Task: estimate the rev-vdW-DF2 result for P in place of one Si atom 5.0 Å below the Si/Ti-terminated TiSi(210) surface (axes b < c < a).
Answer: height of P relative to the top atomic plane of the clean surface -4.98 Å, off-site relaxation distance of phosphorus 0.02 Å, r(P–nearest Si) 2.42 Å, r(P–nearest Ti) 2.52 Å, Bader net atomic charge Q(P) -1.59 e and maximum relaxation distance of any host atom 0.05 Å